First-principles data

CuPd4O5 (Cccm, #66) was studied in r²SCAN+U, where its total magnetic moment per atom equals 0.00 Bohr magnetons per atom. Within r²SCAN+U, BiCu4Ti2TaO12 (P1, #1) is found to have a density of 7.20 g/cc and an energy above the lowest-energy combination of other phases of 64 meV/atom. Within r2SCAN, RbInS2 (C2/c, #15) is found to have an electronic part of the relative permittivity (ε_el) of 4.03. Within PBEsol, HfTaWB2 (P4/mbm, #127) is found to have an E_f of -0.69 eV/atom. Mg7Ga3 (P63mc, #186) was studied in r2SCAN, where its principal plasma energy ratio ħω_p,mid/ħω_p,max equals 0.83, its planar-surface α_s equals 22 %, its light transmittance τ_v of a layer of thickness 10 nm under daylight illumination equals 14 %, its Q_LSP (−ε′/ε″) at 300 nm equals 2.57, its reflectance at 300 nm equals 80 % and its 300 nm reflectivity contrast between light polarizations equals 7 points. SrLa3Sb4Te4 (P4mm) was studied in r²SCAN+rVV10, where its total magnetic moment per atom equals 0.00 Bohr magnetons per atom. Within r2SCAN, YScTe2Se2 (C2/c, #15) is found to have a total magnetic moment per atom of 0.00 Bohr magnetons per atom. BeHfO3 (R-3c, #167) was studied in r²SCAN, at 300 K with vibrations, where its r2SCAN volume at 300 K including vibrational effects equals 10.52 A^3/atom.